With GGA-PBE, we obtain for a sheet of Sn3SiS4Se4 (remark: doubtful: the cell and its end members may not have kept one structure) a mixing enthalpy ΔH_mix with respect to SiSSe and SnSSe in the same 2D structure of 29.56 meV per atom. Calculations on a two-dimensional crystal of SnSiS2Se2 with GGA-PBEsol (remark: doubtful: the cell and its end members may not have kept one structure) yield a mixing enthalpy ΔH_mix with respect to SiSSe and SnSSe in the same 2D structure of 44.57 meV per atom.